DFT results

| formula | theory | remark | result |
|---|---|---|---|
| monolayer WSTe stacked on monolayer palladium disulfide | r²SCAN+rVV10 with HSE06 band edges | this method failed a lab check: barrier for holes | hole barrier from the lower sheet into the upper -1.535 eV |
| monolayer W₀.₇₅Mo₀.₂₅S₂ stacked on monolayer MoTeS | r²SCAN+rVV10 with HSE06 band edges | - | electron barrier from the lower sheet into the upper 0.794 eV |
| Ba₂BiSbO₆(11-20) covered by strontium disulfide (112) | r²SCAN+rVV10 | - | work of separation 1.32 J/m²; shortest distance across 2.54 Å; interface dipole -0.15 eV |
| Zn0.4375Cd0.375Mg0.1875Se/InP on InP(110) | HSE06 + spin-orbit coupling | - | hole barrier from the first layer into the second -0.576 eV; theoretical first layer's gap 2.057 eV; theoretical second layer's gap 1.384 eV |
| crystalline Mo₃Ta gate on hafnium oxide | r2SCAN meta-GGA | a learned potential made the glass; this method failed its lab check | effective work function 4.025 eV |
| RhGe on InAlAs2(001) | r²SCAN with HSE06 band edges | this method failed a lab check: a barrier's change between two contacts on one III–V crystal; this method failed a lab check: a barrier's change between two nitrides or other such compounds on Si or Ge | electron barrier 0.68 eV; hole barrier 0.68 eV |
| I4/mcm Fe2B(001) on Pna21 ZnSiN2(010) | r²SCAN+rVV10 with HSE06 band edges | this method failed a lab check: a barrier's change between two metals on one substrate | electron barrier 1.83 eV; hole barrier 3.05 eV |
| Au(111) on NiGe(210) (MnP structure) | r²SCAN+rVV10 | - | work of separation 2.09 J/m²; work of adhesion (at most twice the metal's surface energy) 2.09 J/m²; contact angle 45 degrees; spacing 1.74 Å |
| platinum manganese (001) contact on Mg₃NF₃(100) | r²SCAN+rVV10 with HSE06 band edges | this method failed a lab check: a barrier's change between two metals on one substrate | electron barrier 2.95 eV; hole barrier 2.54 eV |
| germanium selenide (100) covered by CuBS₂(101) | r²SCAN+rVV10 | - | work of separation 0.72 J/m²; shortest distance across 2.40 Å; interface dipole 0.27 eV |
| LaPd₅/Ga₂AsP(001) | r²SCAN with HSE06 band edges | this method failed its lab check | electron barrier 1.21 eV; hole barrier 0.60 eV |
| AlGa₃N₄(010) [wurtzite (11-20)]/cubic lanthanum aluminate (100) | r²SCAN+rVV10 with HSE06 band edges | - | valence offset (film less substrate) 1.49 eV; conduction offset (film less substrate) 0.35 eV |